Computed values

At the r2SCAN+rVV10 level, K2VAs2 (space group Ibam) shows a net magnetic moment μ of 0.00 μB per atom.